Computed values

ordered Si0.5Ge0.25Sn0.25(100) [Ama2], 12.1 Å film, hydrogen-capped by sX-LDA => calculated band gap 0.9 eV
Sc2Ag2C [R-3m] by r²SCAN+rVV10 => density of states within about 0.2 eV of the Fermi level 0.395 states/eV per atom
PbZnCd2SSe3 [Pm] by DFT (PBEsol) => static permittivity 13
LaPdZnGe2(100) [I-4m2], 8.4 Å film by r²SCAN+SOC => density of states within about 0.2 eV of the Fermi level 0.443 states/eV per atom